Calculated properties

## rhombohedral InAlPBi (R3m)
HSE06 hybrid DFT results
calculated VBM–CBM gap: 0.00 eV

## hexagonal MnCo (P-6m2)
DFT (PBEsol) results
ΔH_f: -0.03 eV atom⁻¹